Task: estimate the HSE06 result for an isolated sheet of TaSnSSe3.
Answer: electronic DOS in a window of about ±0.4 eV centered on the Fermi energy 0.270 states/eV per atom